Q: What does r2SCAN ΔSCF give for an O atom (neighbours Zn at 1.89 Å (which has 4 O), In at 2.07 Å (5 O), In at 2.23 Å (5 O)) in low-density a-InGaZnO4 model with ρ = 4.75 g·cm⁻³ (undefected host, quenched structure no. 6) (remark: not checked against measurements; a learned potential made the glass)?
A: The core-electron binding energy shift ΔCEBE of O 1s from the O mean in the defect-free film is -0.69 eV.

Task: estimate the PBEsol ΔSCF on r2SCAN+rVV10 geometries result for a Cl atom (bonded to V; accepting an H bond from O; one of 3 alike) of intact adsorbed VOCl3 on (101)-oriented α-cristobalite SiO2 with a single-silanol surface concentration of 4.9 × 10¹⁴ cm⁻² (surface concentration Γ = 0.61 nm⁻²) (remark: not checked against measurements).
Answer: Cl 2p3/2 binding energy shift relative to Cl bonded to V in gas-phase VOCl3 -1.30 eV